{"compound": "bare tungsten(110) versus amorphous SiO₂, OH coverage 4.1 nm⁻²", "system": "initial uptake of (cyclopentadienyl)trimethoxohafnium after the inhibitor acetylacetone (enol) (100 Pa; a layer with a one-molecule gap in each cell wherever it stays), 10 Pa precursor partial pressure", "method": "transition-state theory on rev-vdW-DF2//r2SCAN+rVV10 (no better than guessing on published processes)", "remark": "this method missed its lab check on sticking probabilities; first steps on ideal surfaces, not a film's selectivity; one patch of a glass that a learned potential made; the slab has a lower form; this approach missed its lab check on selectivity; uptake on W(110) is rough", "log10 uptake rate on W(110) minus log10 uptake rate on SiO₂ at 150 °C": -0.1, "log10 uptake rate on W(110) minus log10 uptake rate on SiO₂ at 250 °C": -1.3, "log10 uptake rate on W(110) minus log10 uptake rate on SiO₂ at 350 °C": -1.6}